First-principles data

At the r2SCAN+rVV10 level, La₄SiBiTe₂ (P2/m) shows an elastic constant C11 of 96.2 GPa, an elastic constant C12 of 29.6 GPa, an elastic constant C13 of 43.6 GPa, an elastic constant C22 of 100 GPa, an elastic constant C23 of 44.4 GPa and an elastic constant C33 of 86.1 GPa.
According to r2SCAN+rVV10, potassium pentasulfide (P2₁2₁2₁) has an elastic constant C44 of 8.7 GPa, an elastic constant C55 of 8.7 GPa and an elastic constant C66 of 9.1 GPa.
At the DFT-r2SCAN level, the calcium palladium phosphide Ca₂Pd₆P (C2/m) shows an elastic constant C11 of 162 GPa, an elastic constant C12 of 81.1 GPa, an elastic constant C13 of 105 GPa, an elastic constant C22 of 179 GPa, an elastic constant C23 of 95.9 GPa and an elastic constant C33 of 148 GPa.
At the DFT-r2SCAN level, Ti₄VPd intermetallic (C2/m) shows an elastic constant C11 of 186 GPa, an elastic constant C12 of 110 GPa, an elastic constant C13 of 88.0 GPa, an elastic constant C22 of 211 GPa, an elastic constant C23 of 86.6 GPa and an elastic constant C33 of 231 GPa.